CdIn4As4Se [R3m], (11-20) surface, 8.6 Å film; DFT (LDA) (remark: doubtful: it includes the strain energy of another functional's geometry); surface energy σ: 0.58 J/m^2
FrKI₂(101̄0) slab [R3̄m], 12.0 Å film; DFT-HSE06; surface energy σ: 0.20 J/m^2
monoclinic NaSbS2 [C2/c], (001) surface, 14.2 Å film; r²SCAN+rVV10+SOC (remark: doubtful: it includes the strain energy of another functional's geometry); surface energy σ: 0.33 J/m^2
ScV₂Ga₄(101) slab [I4/mmm], 8.0 Å film; DFT-r2SCAN; surface energy σ: 1.65 J/m^2
HfCoGe(001) slab [Pnma], 3.6 Å film; vdW-DF-C09 (remark: doubtful: it includes the strain energy of another functional's geometry); surface energy σ: 2.62 J/m^2
ordered Hf₀.₅Ti₁.₅Cu(110) slab [P4mm], 4.2 Å film; MACE-MPA-0 (machine-learned potential); surface energy σ: 1.64 J/m^2
Cu₂ZrSSeTe(001) slab [C2/m], 14.0 Å film; PET-OMAD-S+D3(BJ) (machine-learned potential); surface energy σ: 0.81 J/m^2
Mg3RhCu2 [P-3m1], (10-10) surface, 15.2 Å film; PET-OMAD-S (machine-learned potential); surface energy σ: 1.25 J/m^2